Calculated properties

[HISS] Al on Si's site with added H near the interface of nitrided SiO2 on the polar faces of 4H-SiC, d = 0.5 Å into 4H-SiC, interface 1, 4H-SiC (0001) (Si face)/nitrided SiO2 (remark: one site in one model; a metastable level in HSE06; its depth differs with its charge; the same calculation in HSE06 missed its lab check): (0/-1) charge transition level above the VBM of 4H-SiC = 3.08 eV